DFT results

Task: estimate the PET-MAD-S 1.6 (machine-learned potential) result for the (112̄0) facet of MgRh₄Zn₃ (R3̄m, #166) (6.4 Å film).
Answer: surface energy per unit area 1.80 J/m²

Task: estimate the DFT-HSE06 result for the (110) facet of Sc₃Au₂Cu (P4/mmm, #123) (9.4 Å film) (remark: doubtful: it includes the strain energy of another functional's geometry).
Answer: surface energy per unit area 1.28 J/m²

Q: What does DFT-PBEsol give for the (100) facet of CaCO₃-IIIb (8.7 Å film)?
A: The surface energy per unit area is 0.41 J/m².
As measured, CaCO3 (R-3c) has a surface energy of 0.23 J/m² (single crystal, 298 K).

Task: estimate the DFT-PBEsol result for the (100) facet of SrMg₂PtGa (I4mm, #107) (4.4 Å film).
Answer: surface energy per unit area 0.86 J/m²

Task: estimate the vdW-DF-cx result for the (101) facet of Ni₃CuAl₂ (P4/mmm, #123) (8.2 Å film) (remark: doubtful: it includes the strain energy of another functional's geometry).
Answer: surface energy per unit area 2.53 J/m²

Task: estimate the DFT-PBEsol result for the (010) facet of Na₄LiI₅ (Immm, #71) (12.7 Å film).
Answer: surface energy per unit area 0.11 J/m²

Q: What does HISS give for the (001) facet of YNiZn₃ (P2₁/m, #11) (13.0 Å film) (remark: doubtful: it includes the strain energy of another functional's geometry)?
A: The surface energy per unit area is 1.23 J/m².

Task: estimate the DFT-PBEsol result for the (001) facet of CrRh₂ (I4₁/amd, #141) (16.9 Å film).
Answer: surface energy per unit area 2.96 J/m²

Task: estimate the r2SCAN+SOC result for the (100) facet of TiAu₄ (I4/m, #87) (12.9 Å film) (remark: doubtful: it includes the strain energy of another functional's geometry).
Answer: surface energy per unit area 1.73 J/m²

Task: estimate the DFT-HSE06 result for the (10-10) surface of IrPd2Te6 (P-31m) (18.5 Å film) (remark: doubtful: it includes the strain energy of another functional's geometry).
Answer: surface energy per unit area 0.57 J/m²

Task: estimate the DFT (LDA) result for the (010) surface of CoPS (P21/c) (10.7 Å film).
Answer: surface energy per unit area 1.90 J/m²

Q: What does WC give for the (110) facet of Ti₅Mn₄Cu (P4/mmm, #123) (8.4 Å film) (remark: doubtful: it includes the strain energy of another functional's geometry)?
A: The surface energy per unit area is 2.80 J/m².

Q: What does DFT-PBEsol give for the (10-10) surface of Ti3Co2Ga3 (P-62m) (5.7 Å film)?
A: The surface energy per unit area is 2.47 J/m².

Task: estimate the SevenNet-0 (machine-learned potential) result for the (100) facet of Mg₃MnO₄ (I4/mmm, #139) (8.5 Å film) (remark: not the ground state).
Answer: surface energy per unit area 0.69 J/m²

Task: estimate the DFT-r2SCAN result for the (110) facet of Mg₂CuAl (P4mm, #99) (6.4 Å film).
Answer: surface energy per unit area 0.93 J/m²

Q: What does DFT-r2SCAN give for the (112̄0) facet of Ca₂Cu₂AsSb (P6̄m2, #187) (4.3 Å film)?
A: The surface energy per unit area is 0.92 J/m².

Q: What does DFT-r2SCAN give for the (010) surface of TiCoNi2Al2 (Cmmm) (12.4 Å film)?
A: The surface energy per unit area is 1.53 J/m².

Task: estimate the WC result for the (100) surface of La3CoBi (I4/mcm) (3.7 Å film) (remark: doubtful: it includes the strain energy of another functional's geometry).
Answer: surface energy per unit area 1.07 J/m²

Q: What does HISS give for the (001) facet of MoRu₆Al₅ (Immm, #71) (6.3 Å film) (remark: doubtful: it includes the strain energy of another functional's geometry)?
A: The surface energy per unit area is 2.58 J/m².

Q: What does DFT-r2SCAN give for the (010) facet of Cs₂Li₃Br₅ (C2/m, #12) (6.5 Å film)?
A: The surface energy per unit area is 0.19 J/m².

Task: estimate the DFT-r2SCAN result for the (112̄0) facet of BaNiGa₂ (R3̄m, #166) (10.4 Å film).
Answer: surface energy per unit area 0.84 J/m²

Task: estimate the HISS result for the (110) surface of YB6 (Pm-3m) (11.5 Å film) (remark: doubtful: it includes the strain energy of another functional's geometry).
Answer: surface energy per unit area 3.08 J/m²

Q: What does DFT-r2SCAN give for the (110) facet of Mg₄Sc₃Ag (P4/mmm, #123) (12.3 Å film)?
A: The surface energy per unit area is 1.08 J/m².

Q: What does DFT-PBEsol give for the (110) facet of MgZrPd₂ (P4/mmm, #123) (4.5 Å film)?
A: The surface energy per unit area is 1.31 J/m².